{"compound": "ZrHfO4", "space_group": "Pc, No. 7", "system": "H–H defect pair (H_i–H_i), polar orthorhombic phase, Hf and Zr in alternate (001) planes, charge -1, spin 1/2, about C1 symmetry, nucleus: Zr with 1 H at 2.10 Å and 7 O at 2.10 to 2.37 Å, with the most spin", "method": "r²SCAN on HSE06 geometries", "remark": "not checked against measurements; this charge is never the stable one", "C_Q(⁹¹Zr) [MHz]": 29.5}
{"compound": "monoclinic ZrO2", "space_group": "P21/c, No. 14", "system": "F–H defect pair (F_i–H_i), charge -1, spin 1/2, about C1 symmetry, nucleus: Zr with 7 O at 2.06 to 2.28 Å, 3.34 Å from the atom with the most spin", "method": "HSE06", "remark": "not checked against measurements; this charge is never the stable one", "C_Q(⁹¹Zr) [MHz]": -21.2, "η": 0.13}